Relaxed structures from a DFT study of Al substituting for Si at the coincidence interface of tetragonal WSi2(110) with Ta-terminated WC-type TaN(0001)

They can include metastable forms and reference structures, such as a clean host or a free molecule. Learned potentials proposed many of the starting structures, and made any amorphous part.

A periodic cell (AlN27Si47Ta36W24), relaxed in r2SCAN with the first 30 atoms held:
135
Lattice="9.0291 0 0 4.4596 7.8509 0 -0.1231 0.2119 24.719" pbc="T T T"
Si 3.441 1.453 0.026
Si 12.507 6.702 0.018
N 5.983 5.327 20.612
N 1.55 2.692 20.703
N 4.555 2.67 20.68
N 7.56 2.696 20.681
N 3.017 5.288 20.718
N 9.033 5.284 20.68
N 4.517 7.924 20.723
N 7.547 7.917 20.694
N 10.522 7.92 20.73
Ta 7.423 4.5 22.035
Ta 6.108 1.781 22.132
Ta 4.52 4.399 22.071
Ta 9.045 6.99 22.148
Ta 6.052 7.072 22.096
Ta 3.102 1.817 22.225
Ta 9.1 1.89 22.154
Ta 10.508 4.349 22.18
Ta 12.052 7.009 22.234
Si 5.632 5.585 24.294
Si 10.167 2.918 24.442
Si 5.564 3.06 24.399
Si 10.132 5.704 24.447
Si 7.736 6.951 24.427
W 5.571 0.404 24.542
Si 7.836 1.638 24.463
W 3.317 4.338 24.533
W 1.064 0.369 24.561
W 7.966 4.25 24.55
Si 6.863 3.445 2.027
Si 4.591 4.75 2.048
Si 2.326 0.809 2.125
Si 6.856 0.829 2.064
W 4.609 2.147 2.078
W 9.117 2.121 2.083
Si 2.332 3.447 2.063
Si 9.1 4.744 2.054
W 6.837 6.05 2.064
W 11.332 6.057 2.09
Si 4.581 7.37 2.126
Si 9.072 7.365 2.065
W 5.74 0.171 4.341
Si 7.998 1.488 4.339
Si 10.225 2.782 4.341
W 3.459 4.096 4.334
W 7.973 4.095 4.34
Si 5.718 5.402 4.334
Si 7.945 6.7 4.329
W 1.228 0.166 4.358
Si 3.489 1.486 4.354
Si 5.724 2.785 4.355
Si 10.224 5.405 4.363
Si 12.455 6.705 4.36
Si 2.34 0.817 6.635
Si 6.869 0.823 6.61
W 4.601 2.129 6.611
W 9.117 2.129 6.617
Si 2.338 3.44 6.601
Si 6.861 3.44 6.628
Si 4.57 4.739 6.606
Si 9.086 4.737 6.626
W 6.827 6.057 6.594
W 11.348 6.055 6.618
Si 4.568 7.374 6.636
Si 9.091 7.369 6.611
W 5.745 0.156 8.849
Si 5.721 5.411 8.832
Si 7.932 6.691 8.839
W 1.23 0.166 8.893
Si 3.472 1.469 8.899
Si 5.728 2.761 8.913
Si 10.242 2.785 8.907
W 3.457 4.081 8.856
W 7.963 4.101 8.876
Si 10.228 5.389 8.903
Si 12.467 6.72 8.935
Si 8.008 1.487 8.954
Si 4.604 4.766 10.934
Si 9.067 7.349 10.929
W 9.172 2.271 11.133
W 6.807 6.023 11.127
W 4.574 2.094 11.15
Si 2.43 3.426 11.235
Si 6.798 3.411 11.241
Si 9.055 4.831 11.242
W 11.371 5.976 11.165
Si 2.345 0.721 11.25
Al 6.908 0.764 11.271
Si 4.564 7.408 11.397
Ta 4.503 4.466 13.446
Ta 2.982 1.853 13.536
Ta 7.625 4.436 13.534
Ta 10.458 4.434 13.509
Ta 9.085 7.127 13.451
Ta 9.049 1.678 13.647
Ta 6.026 1.894 13.574
Ta 12.016 7.043 13.619
Ta 6.057 7.072 13.59
N 1.512 2.692 15.01
N 4.534 2.691 14.961
N 7.562 2.696 15.007
N 3.006 5.307 14.973
N 6.041 5.316 14.963
N 9.057 5.315 14.983
N 10.518 7.939 15.013
N 7.53 7.953 14.99
N 4.507 7.871 15.078
Ta 3.041 1.824 16.411
Ta 6.056 1.823 16.416
Ta 9.061 1.81 16.442
Ta 4.53 4.434 16.379
Ta 7.54 4.437 16.391
Ta 10.551 4.431 16.402
Ta 6.022 7.045 16.423
Ta 12.035 7.044 16.443
Ta 9.031 7.06 16.394
N 4.54 2.688 17.836
N 7.553 2.688 17.845
N 3.018 5.304 17.845
N 6.024 5.302 17.82
N 9.043 5.311 17.83
N 7.526 7.928 17.843
N 1.539 2.688 17.859
N 4.502 7.919 17.868
N 10.524 7.919 17.854
Ta 4.524 4.433 19.245
Ta 7.535 4.434 19.243
Ta 3.053 1.812 19.29
Ta 6.06 1.814 19.275
Ta 9.066 1.813 19.295
Ta 10.55 4.433 19.285
Ta 9.031 7.044 19.276
Ta 12.037 7.048 19.308
Ta 6.015 7.055 19.263

A periodic cell (AlN27Si47Ta36W24), relaxed in r2SCAN with the first 30 atoms held:
135
Lattice="9.0291 0 0 4.4596 7.8509 0 -0.1231 0.2119 24.719" pbc="T T T"
Si 3.441 1.453 0.026
Si 12.507 6.702 0.018
N 5.983 5.327 20.612
N 1.55 2.692 20.703
N 4.555 2.67 20.68
N 7.56 2.696 20.681
N 3.017 5.288 20.718
N 9.033 5.284 20.68
N 4.517 7.924 20.723
N 7.547 7.917 20.694
N 10.522 7.92 20.73
Ta 7.423 4.5 22.035
Ta 6.108 1.781 22.132
Ta 4.52 4.399 22.071
Ta 9.045 6.99 22.148
Ta 6.052 7.072 22.096
Ta 3.102 1.817 22.225
Ta 9.1 1.89 22.154
Ta 10.508 4.349 22.18
Ta 12.052 7.009 22.234
Si 5.632 5.585 24.294
Si 10.167 2.918 24.442
Si 5.564 3.06 24.399
Si 10.132 5.704 24.447
Si 7.736 6.951 24.427
W 5.571 0.404 24.542
Si 7.836 1.638 24.463
W 3.317 4.338 24.533
W 1.064 0.369 24.561
W 7.966 4.25 24.55
Si 6.859 3.443 2.026
Si 4.587 4.747 2.049
Si 2.323 0.807 2.124
Si 6.852 0.827 2.064
W 4.605 2.145 2.079
W 9.114 2.12 2.083
Si 2.329 3.446 2.062
Si 9.096 4.742 2.054
W 6.833 6.048 2.064
W 11.328 6.055 2.09
Si 4.578 7.368 2.126
Si 9.069 7.364 2.065
W 5.734 0.166 4.343
Si 7.992 1.484 4.34
Si 10.218 2.777 4.342
W 3.453 4.092 4.336
W 7.966 4.091 4.339
Si 5.712 5.398 4.333
Si 7.939 6.697 4.331
W 1.222 0.161 4.357
Si 3.483 1.482 4.352
Si 5.718 2.781 4.355
Si 10.218 5.401 4.362
Si 12.449 6.701 4.359
Si 2.331 0.815 6.633
Si 6.858 0.817 6.614
W 4.592 2.122 6.61
W 9.106 2.123 6.616
Si 2.328 3.434 6.603
Si 6.853 3.434 6.625
Si 4.561 4.733 6.606
Si 9.077 4.731 6.622
W 6.818 6.052 6.598
W 11.337 6.05 6.62
Si 4.558 7.369 6.634
Si 9.083 7.367 6.612
Si 5.708 5.413 8.84
Si 7.92 6.685 8.839
W 1.225 0.175 8.874
W 5.745 0.164 8.88
Si 3.461 1.463 8.898
Si 5.714 2.764 8.899
Si 10.225 2.785 8.916
W 3.442 4.069 8.863
W 7.95 4.09 8.862
Si 10.212 5.389 8.897
Si 12.46 6.705 8.934
Si 7.995 1.472 8.958
Si 4.579 4.776 10.929
Si 9.023 7.334 10.932
W 4.579 2.071 11.143
W 6.824 5.997 11.13
W 9.103 2.296 11.15
Si 2.411 3.419 11.237
Si 6.77 3.432 11.228
Si 9.044 4.823 11.246
W 11.315 6.002 11.153
Si 2.3 0.709 11.281
Si 6.875 0.742 11.294
Al 4.543 7.392 11.331
Ta 4.521 4.486 13.433
Ta 3.019 1.864 13.542
Ta 7.628 4.43 13.534
Ta 10.47 4.44 13.511
Ta 9.066 7.11 13.46
Ta 6.06 1.884 13.552
Ta 6.072 7.076 13.605
Ta 12.007 7.071 13.615
Ta 9.08 1.675 13.653
N 1.529 2.696 15.008
N 4.549 2.691 14.956
N 7.57 2.693 15.004
N 3.014 5.317 14.964
N 6.048 5.317 14.965
N 9.059 5.317 14.983
N 10.524 7.945 15.008
N 7.54 7.954 14.998
N 4.512 7.871 15.087
Ta 3.05 1.826 16.412
Ta 6.062 1.826 16.412
Ta 9.069 1.81 16.444
Ta 4.536 4.436 16.375
Ta 7.546 4.436 16.392
Ta 10.557 4.434 16.401
Ta 6.027 7.047 16.427
Ta 12.041 7.045 16.442
Ta 9.036 7.061 16.397
N 4.545 2.69 17.834
N 7.558 2.688 17.844
N 3.022 5.305 17.843
N 6.028 5.302 17.82
N 9.048 5.312 17.829
N 7.531 7.929 17.845
N 1.544 2.69 17.859
N 4.505 7.92 17.87
N 10.528 7.921 17.853
Ta 4.527 4.434 19.244
Ta 7.537 4.434 19.243
Ta 3.056 1.813 19.291
Ta 6.063 1.815 19.274
Ta 9.068 1.813 19.296
Ta 10.552 4.434 19.285
Ta 9.034 7.044 19.276
Ta 12.039 7.049 19.308
Ta 6.017 7.055 19.265

A periodic cell (AlN27Si47Ta36W24), relaxed in r2SCAN with the first 30 atoms held:
135
Lattice="9.0291 0 0 4.4596 7.8509 0 -0.1231 0.2119 24.719" pbc="T T T"
Si 3.441 1.453 0.026
Si 12.507 6.702 0.018
N 5.983 5.327 20.612
N 1.55 2.692 20.703
N 4.555 2.67 20.68
N 7.56 2.696 20.681
N 3.017 5.288 20.718
N 9.033 5.284 20.68
N 4.517 7.924 20.723
N 7.547 7.917 20.694
N 10.522 7.92 20.73
Ta 7.423 4.5 22.035
Ta 6.108 1.781 22.132
Ta 4.52 4.399 22.071
Ta 9.045 6.99 22.148
Ta 6.052 7.072 22.096
Ta 3.102 1.817 22.225
Ta 9.1 1.89 22.154
Ta 10.508 4.349 22.18
Ta 12.052 7.009 22.234
Si 5.632 5.585 24.294
Si 10.167 2.918 24.442
Si 5.564 3.06 24.399
Si 10.132 5.704 24.447
Si 7.736 6.951 24.427
W 5.571 0.404 24.542
Si 7.836 1.638 24.463
W 3.317 4.338 24.533
W 1.064 0.369 24.561
W 7.966 4.25 24.55
Si 6.853 3.445 2.026
Si 4.581 4.749 2.05
Si 2.317 0.809 2.124
Si 6.846 0.828 2.064
W 4.6 2.146 2.079
W 9.107 2.121 2.083
Si 2.323 3.447 2.061
Si 9.09 4.744 2.054
W 6.827 6.05 2.064
W 11.322 6.056 2.089
Si 4.572 7.37 2.126
Si 9.062 7.365 2.064
W 5.722 0.169 4.341
Si 7.981 1.487 4.34
Si 10.207 2.781 4.341
W 3.442 4.094 4.337
W 7.955 4.094 4.338
Si 5.7 5.401 4.334
Si 7.927 6.699 4.33
W 1.211 0.164 4.356
Si 3.471 1.485 4.352
Si 5.706 2.784 4.356
Si 10.206 5.403 4.36
Si 12.437 6.703 4.358
Si 2.315 0.818 6.634
Si 6.841 0.819 6.608
W 4.575 2.125 6.614
W 9.09 2.13 6.614
Si 2.31 3.438 6.606
Si 6.837 3.439 6.622
Si 4.543 4.737 6.607
Si 9.062 4.735 6.625
W 6.803 6.055 6.596
W 11.32 6.053 6.615
Si 4.543 7.372 6.629
Si 9.066 7.367 6.612
Si 5.686 5.409 8.838
W 1.176 0.164 8.86
W 5.728 0.16 8.876
Si 3.441 1.465 8.915
Si 7.963 1.484 8.93
Si 5.692 2.772 8.897
Si 10.205 2.775 8.931
W 3.414 4.08 8.868
W 7.935 4.103 8.861
Si 10.194 5.392 8.901
Si 7.885 6.7 8.851
Si 12.441 6.712 8.911
Si 4.557 4.775 10.934
Si 9.007 7.344 10.931
W 4.586 2.096 11.142
W 9.014 2.282 11.138
W 6.764 5.979 11.138
Si 6.746 3.45 11.225
Si 9.03 4.833 11.244
W 11.336 6.024 11.157
Al 2.281 0.762 11.26
Si 6.858 0.753 11.259
Si 2.391 3.4 11.253
Si 4.555 7.422 11.394
Ta 4.539 4.469 13.445
Ta 6.113 1.872 13.542
Ta 7.648 4.429 13.535
Ta 10.476 4.446 13.509
Ta 9.041 7.133 13.451
Ta 9.123 1.676 13.643
Ta 3.075 1.88 13.576
Ta 6.064 7.044 13.609
Ta 12.025 7.067 13.604
N 1.545 2.699 15.01
N 4.572 2.693 14.963
N 7.592 2.69 15.006
N 3.023 5.318 14.964
N 6.059 5.307 14.972
N 9.066 5.318 14.985
N 7.551 7.948 15.004
N 10.538 7.945 14.998
N 4.525 7.87 15.076
Ta 3.059 1.824 16.42
Ta 6.075 1.824 16.41
Ta 9.081 1.81 16.441
Ta 4.547 4.435 16.379
Ta 7.557 4.434 16.393
Ta 10.567 4.436 16.401
Ta 6.037 7.046 16.428
Ta 12.049 7.045 16.438
Ta 9.045 7.06 16.395
N 4.554 2.689 17.836
N 7.566 2.687 17.843
N 3.029 5.305 17.843
N 6.035 5.301 17.822
N 9.055 5.312 17.83
N 7.538 7.928 17.848
N 1.551 2.69 17.86
N 4.511 7.92 17.867
N 10.536 7.92 17.85
Ta 4.53 4.433 19.245
Ta 7.541 4.434 19.243
Ta 3.059 1.813 19.292
Ta 6.067 1.814 19.274
Ta 9.071 1.813 19.295
Ta 10.556 4.434 19.285
Ta 9.038 7.044 19.276
Ta 12.042 7.049 19.307
Ta 6.021 7.055 19.265

A periodic cell (AlN27Si47Ta36W24), relaxed in r2SCAN with the first 30 atoms held:
135
Lattice="9.0291 0 0 4.4596 7.8509 0 -0.1231 0.2119 24.719" pbc="T T T"
Si 3.441 1.453 0.026
Si 12.507 6.702 0.018
N 5.983 5.327 20.612
N 1.55 2.692 20.703
N 4.555 2.67 20.68
N 7.56 2.696 20.681
N 3.017 5.288 20.718
N 9.033 5.284 20.68
N 4.517 7.924 20.723
N 7.547 7.917 20.694
N 10.522 7.92 20.73
Ta 7.423 4.5 22.035
Ta 6.108 1.781 22.132
Ta 4.52 4.399 22.071
Ta 9.045 6.99 22.148
Ta 6.052 7.072 22.096
Ta 3.102 1.817 22.225
Ta 9.1 1.89 22.154
Ta 10.508 4.349 22.18
Ta 12.052 7.009 22.234
Si 5.632 5.585 24.294
Si 10.167 2.918 24.442
Si 5.564 3.06 24.399
Si 10.132 5.704 24.447
Si 7.736 6.951 24.427
W 5.571 0.404 24.542
Si 7.836 1.638 24.463
W 3.317 4.338 24.533
W 1.064 0.369 24.561
W 7.966 4.25 24.55
Si 6.859 3.445 2.028
Si 2.324 0.81 2.126
Si 6.852 0.828 2.066
W 4.606 2.147 2.076
W 9.113 2.122 2.082
Si 2.329 3.447 2.064
Si 4.587 4.749 2.051
Si 9.096 4.744 2.055
W 6.833 6.05 2.062
W 11.328 6.056 2.088
Si 4.577 7.37 2.126
Si 9.068 7.365 2.067
W 5.732 0.172 4.34
Si 7.993 1.487 4.34
Si 10.221 2.782 4.345
W 3.454 4.092 4.334
W 7.966 4.095 4.341
Si 5.712 5.403 4.333
Si 7.94 6.701 4.334
W 1.224 0.165 4.353
Si 3.483 1.486 4.356
Si 5.717 2.784 4.356
Si 10.217 5.403 4.36
Si 12.45 6.705 4.363
Si 2.331 0.82 6.633
Si 6.86 0.825 6.611
W 4.589 2.124 6.609
W 9.109 2.127 6.614
Si 6.851 3.437 6.625
Si 2.324 3.454 6.62
Si 4.566 4.737 6.604
Si 9.075 4.735 6.637
W 6.816 6.06 6.597
W 11.356 6.067 6.59
Si 4.561 7.375 6.632
Si 9.094 7.36 6.625
Si 5.703 5.415 8.838
Si 7.916 6.681 8.838
W 1.209 0.17 8.901
W 5.75 0.21 8.887
Si 3.459 1.464 8.902
Si 7.993 1.48 8.939
Si 5.709 2.772 8.904
Si 10.222 2.791 8.913
W 3.475 4.059 8.873
W 7.924 4.08 8.886
Al 10.196 5.391 8.913
Si 12.439 6.699 8.914
Si 4.584 4.785 10.945
Si 9.045 7.323 10.926
W 9.113 2.253 11.146
W 6.787 6.029 11.135
W 4.582 2.076 11.157
Si 2.409 3.434 11.221
Si 6.775 3.44 11.224
Si 9.045 4.827 11.242
W 11.369 6.031 11.2
Si 2.328 0.728 11.258
Si 6.891 0.763 11.274
Si 4.559 7.42 11.384
Ta 4.516 4.463 13.45
Ta 3.013 1.854 13.54
Ta 6.067 1.879 13.547
Ta 7.63 4.427 13.533
Ta 10.465 4.43 13.508
Ta 9.062 7.103 13.456
Ta 6.059 7.067 13.592
Ta 12.019 7.057 13.617
Ta 9.082 1.678 13.658
N 1.525 2.692 15.011
N 4.549 2.684 14.954
N 7.572 2.689 15.005
N 3.014 5.309 14.969
N 6.047 5.311 14.964
N 9.06 5.314 14.983
N 7.537 7.948 14.992
N 10.525 7.937 15.003
N 4.514 7.868 15.082
Ta 3.049 1.821 16.412
Ta 6.062 1.821 16.41
Ta 9.069 1.808 16.446
Ta 4.536 4.431 16.378
Ta 7.546 4.434 16.391
Ta 10.557 4.431 16.402
Ta 6.028 7.043 16.425
Ta 12.04 7.042 16.442
Ta 9.036 7.058 16.395
N 4.545 2.686 17.834
N 7.557 2.686 17.843
N 3.022 5.302 17.844
N 6.029 5.3 17.82
N 9.048 5.31 17.829
N 7.531 7.926 17.844
N 1.545 2.687 17.859
N 4.505 7.917 17.869
N 10.528 7.918 17.852
Ta 4.527 4.432 19.245
Ta 7.537 4.433 19.243
Ta 3.056 1.812 19.29
Ta 6.063 1.813 19.274
Ta 9.068 1.812 19.296
Ta 10.552 4.433 19.285
Ta 9.034 7.043 19.276
Ta 12.039 7.048 19.308
Ta 6.017 7.054 19.264

A periodic cell (AlN27Si47Ta36W24), relaxed in r2SCAN with the first 30 atoms held:
135
Lattice="9.0291 0 0 4.4596 7.8509 0 -0.1231 0.2119 24.719" pbc="T T T"
Si 3.441 1.453 0.026
Si 12.507 6.702 0.018
N 5.983 5.327 20.612
N 1.55 2.692 20.703
N 4.555 2.67 20.68
N 7.56 2.696 20.681
N 3.017 5.288 20.718
N 9.033 5.284 20.68
N 4.517 7.924 20.723
N 7.547 7.917 20.694
N 10.522 7.92 20.73
Ta 7.423 4.5 22.035
Ta 6.108 1.781 22.132
Ta 4.52 4.399 22.071
Ta 9.045 6.99 22.148
Ta 6.052 7.072 22.096
Ta 3.102 1.817 22.225
Ta 9.1 1.89 22.154
Ta 10.508 4.349 22.18
Ta 12.052 7.009 22.234
Si 5.632 5.585 24.294
Si 10.167 2.918 24.442
Si 5.564 3.06 24.399
Si 10.132 5.704 24.447
Si 7.736 6.951 24.427
W 5.571 0.404 24.542
Si 7.836 1.638 24.463
W 3.317 4.338 24.533
W 1.064 0.369 24.561
W 7.966 4.25 24.55
Si 6.86 3.446 2.028
Si 2.324 0.81 2.125
Si 6.853 0.83 2.065
W 4.606 2.148 2.076
W 9.114 2.123 2.081
Si 2.33 3.448 2.064
Si 9.097 4.746 2.055
Si 4.588 4.751 2.051
W 6.834 6.051 2.062
W 11.329 6.058 2.088
Si 4.577 7.371 2.127
Si 9.069 7.367 2.067
W 5.737 0.17 4.34
Si 7.992 1.488 4.343
Si 10.22 2.783 4.341
W 3.454 4.101 4.334
W 7.967 4.097 4.34
Si 5.711 5.404 4.336
Si 7.94 6.703 4.33
W 1.222 0.166 4.353
Si 3.483 1.487 4.356
Si 5.72 2.788 4.353
Si 10.22 5.407 4.362
Si 12.45 6.707 4.362
Si 2.332 0.822 6.635
Si 6.85 0.835 6.627
W 4.575 2.12 6.583
W 9.11 2.13 6.614
Si 2.326 3.443 6.604
Si 6.858 3.446 6.636
Si 4.567 4.729 6.619
Si 9.083 4.74 6.625
W 6.82 6.064 6.596
W 11.343 6.061 6.615
Si 4.561 7.378 6.63
Si 9.084 7.37 6.61
Si 5.722 5.413 8.837
Si 7.922 6.702 8.839
W 5.752 0.128 8.889
W 1.224 0.181 8.9
Si 3.49 1.485 8.899
Si 7.992 1.495 8.938
Al 5.728 2.789 8.906
Si 10.232 2.786 8.915
W 3.406 4.105 8.871
W 7.988 4.119 8.887
Si 10.22 5.403 8.904
Si 12.472 6.719 8.919
Si 4.592 4.753 10.927
Si 9.024 7.34 10.943
W 9.112 2.254 11.146
W 6.785 6.031 11.135
W 4.569 2.066 11.189
Si 2.41 3.426 11.237
Si 6.78 3.437 11.222
Si 9.046 4.831 11.243
W 11.359 6.025 11.167
Si 2.316 0.729 11.262
Si 6.88 0.768 11.257
Si 4.552 7.411 11.386
Ta 4.515 4.466 13.443
Ta 3.012 1.853 13.545
Ta 7.628 4.425 13.533
Ta 10.463 4.434 13.506
Ta 9.063 7.098 13.462
Ta 6.069 1.875 13.552
Ta 6.058 7.066 13.593
Ta 12.013 7.057 13.612
Ta 9.08 1.677 13.659
N 1.523 2.693 15.011
N 4.548 2.684 14.954
N 7.572 2.689 15.007
N 3.011 5.31 14.966
N 6.045 5.311 14.964
N 9.057 5.312 14.986
N 7.537 7.947 14.995
N 10.524 7.938 15.005
N 4.511 7.866 15.079
Ta 3.048 1.821 16.413
Ta 6.061 1.821 16.412
Ta 9.068 1.808 16.446
Ta 4.535 4.431 16.376
Ta 7.545 4.434 16.392
Ta 10.556 4.431 16.402
Ta 6.026 7.042 16.425
Ta 12.039 7.042 16.441
Ta 9.034 7.057 16.396
N 4.544 2.686 17.834
N 7.556 2.686 17.844
N 3.021 5.302 17.843
N 6.027 5.3 17.82
N 9.047 5.309 17.83
N 7.53 7.926 17.845
N 1.544 2.687 17.859
N 4.504 7.917 17.868
N 10.528 7.918 17.852
Ta 4.526 4.432 19.244
Ta 7.537 4.433 19.243
Ta 3.055 1.812 19.291
Ta 6.062 1.813 19.274
Ta 9.067 1.812 19.296
Ta 10.552 4.433 19.285
Ta 9.033 7.043 19.276
Ta 12.038 7.047 19.308
Ta 6.016 7.054 19.264

A periodic cell (AlN27Si47Ta36W24), relaxed in r2SCAN with the first 30 atoms held:
135
Lattice="9.0291 0 0 4.4596 7.8509 0 -0.1231 0.2119 24.719" pbc="T T T"
Si 3.441 1.453 0.026
Si 12.507 6.702 0.018
N 5.983 5.327 20.612
N 1.55 2.692 20.703
N 4.555 2.67 20.68
N 7.56 2.696 20.681
N 3.017 5.288 20.718
N 9.033 5.284 20.68
N 4.517 7.924 20.723
N 7.547 7.917 20.694
N 10.522 7.92 20.73
Ta 7.423 4.5 22.035
Ta 6.108 1.781 22.132
Ta 4.52 4.399 22.071
Ta 9.045 6.99 22.148
Ta 6.052 7.072 22.096
Ta 3.102 1.817 22.225
Ta 9.1 1.89 22.154
Ta 10.508 4.349 22.18
Ta 12.052 7.009 22.234
Si 5.632 5.585 24.294
Si 10.167 2.918 24.442
Si 5.564 3.06 24.399
Si 10.132 5.704 24.447
Si 7.736 6.951 24.427
W 5.571 0.404 24.542
Si 7.836 1.638 24.463
W 3.317 4.338 24.533
W 1.064 0.369 24.561
W 7.966 4.25 24.55
Si 6.861 3.445 2.029
Si 2.325 0.81 2.126
Si 6.854 0.829 2.066
W 4.608 2.147 2.076
W 9.116 2.121 2.082
Si 2.331 3.448 2.065
Si 4.589 4.75 2.051
Si 9.098 4.745 2.054
W 6.835 6.051 2.063
W 11.33 6.057 2.089
Si 4.58 7.371 2.127
Si 9.071 7.366 2.067
W 5.737 0.174 4.341
Si 7.994 1.488 4.344
Si 10.222 2.784 4.341
W 3.459 4.094 4.335
W 7.969 4.095 4.335
Si 5.715 5.401 4.337
Si 7.943 6.7 4.33
W 1.226 0.165 4.359
Si 3.487 1.488 4.354
Si 5.721 2.785 4.358
Si 10.221 5.405 4.366
Si 12.454 6.706 4.359
Si 2.338 0.823 6.633
Si 6.867 0.809 6.628
W 4.601 2.13 6.611
W 9.111 2.133 6.615
Si 2.331 3.439 6.605
Si 6.858 3.44 6.624
Si 9.083 4.738 6.626
Si 4.557 4.75 6.619
W 11.325 6.047 6.591
W 6.827 6.056 6.596
Si 4.569 7.376 6.646
Si 9.085 7.372 6.61
Si 5.718 5.425 8.835
Si 7.93 6.693 8.84
W 1.251 0.196 8.905
W 5.72 0.188 8.889
Si 3.474 1.471 8.9
Si 8.004 1.48 8.938
Si 5.723 2.778 8.905
Si 10.229 2.795 8.917
W 3.446 4.043 8.875
W 7.966 4.105 8.883
Si 10.247 5.414 8.902
Al 12.491 6.725 8.936
Si 4.57 4.802 10.928
Si 9.028 7.337 10.944
W 9.106 2.263 11.144
W 6.793 6.02 11.134
W 4.593 2.079 11.156
Si 2.416 3.419 11.24
Si 6.773 3.441 11.227
Si 9.039 4.827 11.245
W 11.336 6.007 11.205
Si 2.326 0.727 11.261
Si 6.89 0.75 11.262
Si 4.555 7.418 11.37
Ta 4.514 4.465 13.441
Ta 3.006 1.854 13.54
Ta 6.059 1.874 13.546
Ta 7.625 4.429 13.534
Ta 10.458 4.436 13.509
Ta 9.054 7.109 13.464
Ta 6.051 7.068 13.591
Ta 12.015 7.058 13.617
Ta 9.074 1.682 13.658
N 1.52 2.693 15.01
N 4.545 2.685 14.953
N 7.567 2.69 15.005
N 3.009 5.31 14.966
N 6.042 5.312 14.963
N 9.055 5.314 14.986
N 7.531 7.948 14.995
N 10.521 7.939 15.005
N 4.509 7.868 15.079
Ta 3.045 1.822 16.411
Ta 6.059 1.822 16.41
Ta 9.065 1.809 16.445
Ta 4.532 4.432 16.376
Ta 7.542 4.435 16.392
Ta 10.554 4.432 16.402
Ta 6.024 7.043 16.424
Ta 12.037 7.043 16.442
Ta 9.032 7.058 16.397
N 4.542 2.687 17.834
N 7.554 2.687 17.843
N 3.02 5.303 17.843
N 6.026 5.301 17.819
N 9.045 5.31 17.83
N 7.528 7.927 17.844
N 1.542 2.688 17.859
N 4.503 7.918 17.868
N 10.526 7.919 17.852
Ta 4.525 4.432 19.244
Ta 7.535 4.433 19.243
Ta 3.055 1.812 19.29
Ta 6.062 1.813 19.274
Ta 9.066 1.812 19.296
Ta 10.551 4.433 19.285
Ta 9.032 7.043 19.276
Ta 12.038 7.048 19.308
Ta 6.016 7.054 19.264

A periodic cell (AlN27Si47Ta36W24), relaxed in r2SCAN with the first 30 atoms held:
135
Lattice="9.0291 0 0 4.4596 7.8509 0 -0.1231 0.2119 24.719" pbc="T T T"
Si 3.441 1.453 0.026
Si 12.507 6.702 0.018
N 5.983 5.327 20.612
N 1.55 2.692 20.703
N 4.555 2.67 20.68
N 7.56 2.696 20.681
N 3.017 5.288 20.718
N 9.033 5.284 20.68
N 4.517 7.924 20.723
N 7.547 7.917 20.694
N 10.522 7.92 20.73
Ta 7.423 4.5 22.035
Ta 6.108 1.781 22.132
Ta 4.52 4.399 22.071
Ta 9.045 6.99 22.148
Ta 6.052 7.072 22.096
Ta 3.102 1.817 22.225
Ta 9.1 1.89 22.154
Ta 10.508 4.349 22.18
Ta 12.052 7.009 22.234
Si 5.632 5.585 24.294
Si 10.167 2.918 24.442
Si 5.564 3.06 24.399
Si 10.132 5.704 24.447
Si 7.736 6.951 24.427
W 5.571 0.404 24.542
Si 7.836 1.638 24.463
W 3.317 4.338 24.533
W 1.064 0.369 24.561
W 7.966 4.25 24.55
Si 6.86 3.445 2.028
Si 4.588 4.749 2.05
Si 2.324 0.809 2.127
Si 6.854 0.829 2.065
W 4.606 2.147 2.077
W 9.114 2.122 2.08
Si 2.329 3.447 2.062
Si 9.096 4.744 2.056
W 6.834 6.05 2.061
W 11.329 6.056 2.09
Si 4.578 7.37 2.127
Si 9.069 7.365 2.065
W 5.737 0.171 4.338
Si 7.994 1.488 4.343
Si 10.219 2.781 4.343
W 3.454 4.095 4.337
W 7.968 4.092 4.338
Si 5.712 5.402 4.33
Si 7.942 6.702 4.332
W 1.221 0.167 4.357
Si 3.484 1.485 4.354
Si 5.721 2.784 4.358
Si 10.219 5.406 4.362
Si 12.451 6.707 4.363
Si 2.333 0.823 6.636
Si 6.86 0.822 6.611
W 4.594 2.123 6.613
W 9.105 2.127 6.613
Si 2.327 3.439 6.607
Si 6.849 3.454 6.641
Si 4.555 4.734 6.605
Si 9.084 4.737 6.626
W 6.841 6.069 6.565
W 11.337 6.06 6.619
Si 4.572 7.363 6.649
Si 9.085 7.371 6.613
Al 5.693 5.401 8.813
Si 7.891 6.677 8.843
W 1.211 0.215 8.912
W 5.742 0.164 8.886
Si 3.464 1.464 8.902
Si 7.985 1.483 8.939
Si 5.707 2.775 8.908
Si 10.222 2.787 8.917
W 3.415 4.065 8.88
W 7.992 4.078 8.887
Si 10.212 5.4 8.904
Si 12.461 6.709 8.925
Si 4.58 4.784 10.937
Si 9.022 7.339 10.939
W 4.587 2.073 11.155
W 9.101 2.257 11.15
Si 2.412 3.423 11.24
Si 6.771 3.452 11.21
Si 9.047 4.828 11.244
W 6.799 6.033 11.164
W 11.345 6.027 11.167
Si 2.32 0.733 11.259
Si 6.889 0.759 11.28
Si 4.561 7.403 11.36
Ta 4.518 4.465 13.445
Ta 3.012 1.856 13.54
Ta 6.065 1.876 13.55
Ta 7.631 4.427 13.534
Ta 10.464 4.434 13.507
Ta 9.07 7.107 13.462
Ta 6.054 7.072 13.594
Ta 12.017 7.059 13.611
Ta 9.074 1.682 13.661
N 1.524 2.694 15.009
N 4.548 2.686 14.954
N 7.569 2.691 15.007
N 3.012 5.311 14.966
N 6.046 5.313 14.963
N 9.057 5.314 14.984
N 7.536 7.95 14.993
N 10.526 7.94 15.006
N 4.51 7.868 15.081
Ta 3.048 1.822 16.411
Ta 6.061 1.823 16.412
Ta 9.068 1.809 16.446
Ta 4.535 4.433 16.377
Ta 7.545 4.435 16.392
Ta 10.556 4.432 16.401
Ta 6.026 7.044 16.425
Ta 12.039 7.043 16.441
Ta 9.035 7.059 16.396
N 4.544 2.687 17.834
N 7.556 2.687 17.844
N 3.021 5.303 17.843
N 6.028 5.301 17.82
N 9.047 5.311 17.829
N 7.53 7.927 17.844
N 1.544 2.688 17.859
N 4.504 7.918 17.869
N 10.527 7.919 17.852
Ta 4.526 4.433 19.244
Ta 7.536 4.433 19.243
Ta 3.055 1.812 19.29
Ta 6.062 1.814 19.274
Ta 9.067 1.812 19.296
Ta 10.552 4.433 19.285
Ta 9.033 7.043 19.276
Ta 12.038 7.048 19.308
Ta 6.017 7.054 19.264
